Simulation summary

ordered GeTe0.5Se0.5 in Pm by r2SCAN+rVV10 → E_f -0.10 eV atom⁻¹
O6SnSrTe in P312 by HSE → calculated bandgap energy 4.59 eV
PdSe2Tl2 in Pbam by r²SCAN → E_f -0.45 eV atom⁻¹
In4LiZr3 in I4/mmm by GGA-PBEsol → bulk elastic modulus 90 GPa